transition-state theory on r²SCAN+rVV10 (no better than guessing on published processes) predicts that the initial uptake of tetrakis(dimethylamido)titanium after the inhibitor acetylacetone (enol) (100 Pa; a full layer wherever it stays) on clean Ru(0001) vs. amorphous SiO2 with 4.1 OH/nm² (at 10 Pa precursor) (remark: this method missed its lab check on sticking probabilities; first steps on ideal surfaces, not a film's selectivity; one patch of a glass that a learned potential made; the slab has a lower form; this approach missed its lab check on selectivity; uptake on SiO2 may be too high) has a log10 of the uptake rate on Ru(0001) over that on SiO2 (150 °C) of -5.6, a log10 of the uptake rate on Ru(0001) over that on SiO2 (250 °C) of -6.6 and a log10 of the uptake rate on Ru(0001) over that on SiO2 (350 °C) of -6.6.